Simulation summary

Calculations on Ag1 Al1 Mg2 Te4 (I-42m) with DFT-PBEsol yield a static dielectric constant κ of 9.1.

With hybrid DFT (HSE06), we obtain for Be2Hg2Se3Te (R3m) an E_f of -0.41 eV/atom.